DFT-r2SCAN gives Pd6SnAs [P4/mmm] a spectral extent of optical hyperbolicity of 0.00 eV and an avg. Im ε_inter for λ from 800 to 2500 nm of 42.

DFT-r2SCAN gives Ta2WCr [Fm-3m, #225] an orbital-resolved DOS at EF for Ta 5d (eV⁻¹ per Ta atom) of 0.59, an orbital-resolved DOS at EF for W 5d (eV⁻¹ per W atom) of 0.52 and an orbital-resolved DOS at EF for Cr 3d (eV⁻¹ per Cr atom) of 1.31.

DFT-r2SCAN predicts that LaB2C2 [P4/mbm, #127] has a Re(ε) at 633 nm of 3.5 and an ε″(633 nm) of 5.9.

r2SCAN+rVV10 gives Ba4BiSe2 [I4_1/amd, #141] a main component Vzz of the EFG tensor at Ba of -2.20 ×10²¹ V/m², an EFG asymmetry (Ba) of 0.49, a magnitude of e²qQ/h at the Ba site of 12.6 MHz, a highest nuclear quadrupole resonance frequency of barium of 6.54 MHz, a main component Vzz of the EFG tensor at Bi of 4.38 ×10²¹ V/m² and an EFG asymmetry (Bi) of 0.00.

r2SCAN+U gives A-site-ordered perovskite YCu3Mn4O12 [Im-3, #204] a highest nuclear quadrupole resonance frequency of oxygen of 1.32 MHz.

DFT-r2SCAN gives Y8Pd2Pt [C2/m, #12] a resistivity–mean free path product along the worst axis of 36.7 ×10⁻¹⁶ Ω m² and a spin polarization P of the electric current of 13 %.

r2SCAN+rVV10 predicts that C8H21NO4S [P-1, #2] has a bulk modulus of 11 GPa.

DFT-r2SCAN gives the 119Sn Mössbauer spectrum of InSnF6 [Fm-3m] a chemical isomer shift of tin relative to SnO2 or CaSnO3 of 1.70 mm/s and a quadrupole splitting (QS) at the Sn site of 0.00 mm/s.

DFT-r2SCAN gives W2CoRh [P4/mmm, #123] a resistivity–mean free path product along the worst axis of 15.0 ×10⁻¹⁶ Ω m².

r2SCAN+rVV10 gives Rb2SeBr4Cl2 [I4/mmm, #139] a main component Vzz of the EFG tensor at Rb of -0.39 ×10²¹ V/m², an EFG asymmetry (Rb) of 0.00, a magnitude of e²qQ/h at the Rb site of 1.26 MHz, a highest nuclear quadrupole resonance frequency of rubidium of 0.629 MHz, a main component Vzz of the EFG tensor at Se of 7.81 ×10²¹ V/m² and an EFG asymmetry (Se) of 0.00.

r2SCAN+rVV10 shifted to the HSE06 gap gives AgBi2CuSe4 [Pmn2_1, #31] a theoretical onset–gap separation (E_onset − E_gap) of 0.27 eV, a photon energy at which the direct absorption coefficient reaches 10 μm⁻¹ of 1.57 eV, an α_dir(589 nm) of 27 per μm and an ideal PCE at 0.5 μm absorber thickness (direct transitions only) of 23.8 %.

r2SCAN+rVV10 shifted to the HSE06 gap gives Fr2MnTe2 [Ibam, #72] an index of refraction for a-polarized light (589 nm) of 2.29, a refractive index at 589 nm for light polarized along b of 2.31 and a refractive index nc at 589 nm of 2.46.